- parallel bilayer of MgI2 in AbC CaB stacking, sites labeled bottom to top, uppercase for anions and lowercase for cations: optB86b-vdW (remark: not checked against measurements; sensitive to the choice of valence shells) total energy relative to the AbC AbC-stacked bilayer 72.32 meV per unit cell, spacing of the atomic planes bounding the van der Waals gap 4.157 Å
- a bilayer of PtSSe (S-Pt-Se from the bottom) on HfS2 in AbC CaB stacking, sites lettered from the bottom, anions in capitals, strained to a common lattice: optB86b-vdW (remark: not checked against measurements; sensitive to the choice of valence shells) total energy relative to the AbC AbC-stacked bilayer 94.89 meV per unit cell, spacing of the atomic planes bounding the van der Waals gap 3.535 Å
- parallel bilayer of CdI2-type ZnBr2 on ZrS2 midway between AbC AbC and AbC BcA stacking, stacking listed bottom to top, anions in uppercase, layers strained to a common in-plane lattice constant: LDA (remark: not checked against measurements) total energy relative to the AbC AbC-stacked bilayer 18.64 meV per unit cell, spacing of the atomic planes bounding the van der Waals gap 3.098 Å, dipole potential step (upper vacuum relative to lower vacuum) 129.2 mV
- HfSSe/SnS<sub>2</sub> heterobilayer (HfSSe on top, ordered S-Hf-Se from the bottom) at the midpoint between the AbC AbC and AbC BcA stackings, stacking listed bottom to top, anions in uppercase, layers strained to a common in-plane lattice constant: rev-vdW-DF2 (remark: not checked against measurements; sensitive to the choice of valence shells) total energy relative to the AbC AbC-stacked bilayer 23.09 meV per unit cell, spacing of the atomic planes bounding the van der Waals gap 3.093 Å
- a bilayer of PtSSe (S-Pt-Se from the bottom) on SnS2 midway between AbC AbC and AbC BcA stacking, sites lettered from the bottom, anions in capitals, strained to a common lattice: optB86b-vdW (remark: not checked against measurements; sensitive to the choice of valence shells) total energy relative to the AbC AbC-stacked bilayer 29.04 meV per unit cell, spacing of the atomic planes bounding the van der Waals gap 2.963 Å
- parallel bilayer of CdI2-type ZnCl2 in AbC CaB stacking, sites labeled bottom to top, uppercase for anions and lowercase for cations: r2SCAN+rVV10 (remark: not checked against measurements) total energy relative to the AbC AbC-stacked bilayer 47.36 meV per unit cell, spacing of the atomic planes bounding the van der Waals gap 3.650 Å